First-principles data

As at the Σ5 (210)/[001] symmetric tilt GB in body-centred cubic Mo, one solute atom per 0.89 nm² by DFT (r2SCAN) (remark: not checked against measurements) -> segregation energy to the free surface, referenced to a substitutional solute in bulk Mo, without solute migration to another surface site after cleavage (negative favours segregation) -3.28 eV